First-principles data

Compound  Space group  Functional  Remark  Result
BiInSn  F-43m  HSE06 hybrid DFT  doubtful  density of states within about 0.4 eV of the Fermi level 0.372 states/eV per atom
TiIrBi  F-43m  DFT (PBEsol)  -  volume 20.2 Å³/atom
Ga5AlP4Bi2  Pmm2  PET-OMat-S (machine-learned potential)  without LO-TO splitting  top optical phonon 386 cm-1
Ba2Cu2In  Immm  HSE12s  -  calculated band gap 0.00 eV